Simulation summary

FeInO$_{3}$ (space group R-3, No. 148) | r2SCAN+U shifted to the HSE06 gap | long-wavelength refractive index 2.13 | optical permittivity ε$_{opt}$ 4.53 | RI at 589 nm 2.21 | long-wavelength birefringence 0.056 | birefringence (λ = 589 nm) 0.061 | constringence 19
Bi$_{2}$ZnPdO$_{6}$ (space group R3, No. 146) | r2SCAN shifted to the HSE06 gap | long-wavelength refractive index 2.76 | optical permittivity ε$_{opt}$ 7.63 | RI at 589 nm 3.15 | long-wavelength birefringence 0.091 | birefringence (λ = 589 nm) 0.204 | photon energy hν at the 1 per micron onset of direct absorption 1.97 eV